First-principles data

V_O near the HfSiO4/Si(001) interface, defect 2.7 Å deep in amorphous HfSiO4 from its interface (no. 1) with the top surface of (001)-oriented Si, at a site with bonds to 2 Hf and 1 Si
functional: HSE
remark: one site in one model; shallow levels aren't counted; includes a wider rearrangement of the stack; a lower structure may be missing
stable charge with the Fermi level at the VBM of Si: 2 e
stable charge with the Fermi level at the CBM of Si: 0.00 e